[PBEsol] Th5Sb3 (space group #193), 8 GPa: density of states within about 0.4 eV of the Fermi level = 1.038 states/eV per atom